Simulation summary

| Crystal | Space group | System | Theory | Result |
|---|---|---|---|---|
| tetragonal Li2Sr2Nb3O10 | I4/mmm, no. 139 | - | r2SCAN+rVV10 | absolute reflectance anisotropy between polarizations at 633 nm 11 points |
| monoclinic Sc3SiTe2 | C2/m, no. 12 | - | r2SCAN meta-GGA | absolute reflectance anisotropy between polarizations at 633 nm 2 points; average interband ε2 from 800 to 2500 nm 5.3; spectrally averaged (700–1350 nm) volume-normalised absorption of a small nanosphere in water 4.8 μm² per μm³; spectrally averaged (400–700 nm) volume-normalised absorption of a small nanosphere in water 14.3 μm² per μm³ |
| KBa4O5 | Immm | wavelength: 633, thickness: 10 | GGA-PBEsol | absolute reflectance anisotropy between polarizations at 633 nm 5 points |
| ZrTaN2 | P4/mmm | - | r2SCAN meta-GGA | absolute reflectance anisotropy between polarizations at 633 nm 4 points; red-green coordinate a* minus yellow-blue coordinate b* -7.4 |
| monoclinic Ba6Ti7Ta9O42 | Cm, no. 8 | - | r2SCAN meta-GGA | absolute reflectance anisotropy between polarizations at 633 nm 1 points; average interband ε2 from 800 to 2500 nm 0.5; spectrally averaged (700–1350 nm) volume-normalised absorption of a small nanosphere in water 0.42 μm² per μm³; spectrally averaged (400–700 nm) volume-normalised absorption of a small nanosphere in water 0.3 μm² per μm³ |
| CaY3Se4 | Cmmm | - | r2SCAN+rVV10 | absolute reflectance anisotropy between polarizations at 633 nm 8 points; red-green coordinate a* minus yellow-blue coordinate b* -42.4 |
| orthorhombic Sc3HfN4 | Cmmm, no. 65 | - | r2SCAN meta-GGA | absolute reflectance anisotropy between polarizations at 633 nm 0 points; red-green coordinate a* minus yellow-blue coordinate b* 31.1 |
| monoclinic Y5Se7 | C2/m, no. 12 | - | r2SCAN+rVV10 | absolute reflectance anisotropy between polarizations at 633 nm 6 points; average interband ε2 from 800 to 2500 nm 3.6; spectrally averaged (700–1350 nm) volume-normalised absorption of a small nanosphere in water 7.1 μm² per μm³; spectrally averaged (400–700 nm) volume-normalised absorption of a small nanosphere in water 1.9 μm² per μm³ |
| tetragonal Cu2As | P4/nmm, no. 129 | - | r2SCAN+rVV10 | absolute reflectance anisotropy between polarizations at 633 nm 19 points |
| cubic SrVO3 | Pm-3m, no. 221 | - | r2SCAN meta-GGA | absolute reflectance anisotropy between polarizations at 633 nm 0 points; average interband ε2 from 800 to 2500 nm 0.1; spectrally averaged (700–1350 nm) volume-normalised absorption of a small nanosphere in water 21.7 μm² per μm³; spectrally averaged (400–700 nm) volume-normalised absorption of a small nanosphere in water 3.0 μm² per μm³ |
| orthorhombic Sc3TiN4 | Cmmm, no. 65 | - | r2SCAN meta-GGA | absolute reflectance anisotropy between polarizations at 633 nm 2 points; average interband ε2 from 800 to 2500 nm 1.0; spectrally averaged (700–1350 nm) volume-normalised absorption of a small nanosphere in water 24.4 μm² per μm³; spectrally averaged (400–700 nm) volume-normalised absorption of a small nanosphere in water 6.7 μm² per μm³ |
| Sc4TiN5 | I4/mmm | - | r2SCAN meta-GGA | absolute reflectance anisotropy between polarizations at 633 nm 2 points; red-green coordinate a* minus yellow-blue coordinate b* -1.3 |
| monoclinic Bi5S7 | C2/m, no. 12 | - | r2SCAN meta-GGA | absolute reflectance anisotropy between polarizations at 633 nm 7 points; average interband ε2 from 800 to 2500 nm 7.5; spectrally averaged (700–1350 nm) volume-normalised absorption of a small nanosphere in water 5.4 μm² per μm³; spectrally averaged (400–700 nm) volume-normalised absorption of a small nanosphere in water 5.0 μm² per μm³ |
| monoclinic Ta3VO8 | Cm, no. 8 | - | r2SCAN meta-GGA | absolute reflectance anisotropy between polarizations at 633 nm 20 points; average interband ε2 from 800 to 2500 nm 5.4; spectrally averaged (700–1350 nm) volume-normalised absorption of a small nanosphere in water 13.9 μm² per μm³; spectrally averaged (400–700 nm) volume-normalised absorption of a small nanosphere in water 17.0 μm² per μm³ |
| tetragonal BiSc2O2 | I4/mmm, no. 139 | - | r2SCAN meta-GGA | absolute reflectance anisotropy between polarizations at 633 nm 11 points; average interband ε2 from 800 to 2500 nm 2.3; spectrally averaged (700–1350 nm) volume-normalised absorption of a small nanosphere in water 11.4 μm² per μm³; spectrally averaged (400–700 nm) volume-normalised absorption of a small nanosphere in water 18.7 μm² per μm³ |
| orthorhombic NaCd4O5 | Immm, no. 71 | - | r2SCAN+rVV10 | absolute reflectance anisotropy between polarizations at 633 nm 5 points |
| orthorhombic K2SnBi | Pbcm, no. 57 | wavelength: 633, thickness: 10 | r2SCAN meta-GGA | absolute reflectance anisotropy between polarizations at 633 nm 15 points |
| cubic Li2AuSn | F-43m, no. 216 | wavelength: 633, thickness: 10 | GGA-PBEsol | absolute reflectance anisotropy between polarizations at 633 nm 0 points |
| tetragonal CuMg4O5 | I4/mmm, no. 139 | - | r2SCAN meta-GGA | absolute reflectance anisotropy between polarizations at 633 nm 12 points; average interband ε2 from 800 to 2500 nm 1.0; spectrally averaged (700–1350 nm) volume-normalised absorption of a small nanosphere in water 22.1 μm² per μm³; spectrally averaged (400–700 nm) volume-normalised absorption of a small nanosphere in water 1.5 μm² per μm³ |
| spinel LiTi2O4 | - | - | r2SCAN meta-GGA | absolute reflectance anisotropy between polarizations at 633 nm 0 points; average interband ε2 from 800 to 2500 nm 5.8; spectrally averaged (700–1350 nm) volume-normalised absorption of a small nanosphere in water 21.5 μm² per μm³; spectrally averaged (400–700 nm) volume-normalised absorption of a small nanosphere in water 0.8 μm² per μm³ |
| ZrS | P4/nmm | - | r2SCAN meta-GGA | absolute reflectance anisotropy between polarizations at 633 nm 32 points; average interband ε2 from 800 to 2500 nm 16.7; spectrally averaged (700–1350 nm) volume-normalised absorption of a small nanosphere in water 4.5 μm² per μm³; spectrally averaged (400–700 nm) volume-normalised absorption of a small nanosphere in water 26.0 μm² per μm³ |
| cubic CaNdB12 | Fm-3m, no. 225 | - | r2SCAN meta-GGA | absolute reflectance anisotropy between polarizations at 633 nm 0 points; average interband ε2 from 800 to 2500 nm 9.0; spectrally averaged (700–1350 nm) volume-normalised absorption of a small nanosphere in water 22.3 μm² per μm³; spectrally averaged (400–700 nm) volume-normalised absorption of a small nanosphere in water 4.7 μm² per μm³ |
| monoclinic Sc5S6 | C2/m, no. 12 | wavelength: 633, thickness: 10 | GGA-PBEsol | absolute reflectance anisotropy between polarizations at 633 nm 2 points; spectrally averaged (400–700 nm) volume-normalised absorption of a small nanosphere in water 10.2 μm² per μm³; spectrally averaged (700–1350 nm) volume-normalised absorption of a small nanosphere in water 26.8 μm² per μm³; average interband ε2 from 800 to 2500 nm 9.5 |
| YCI | C2/m | - | r2SCAN meta-GGA | absolute reflectance anisotropy between polarizations at 633 nm 63 points |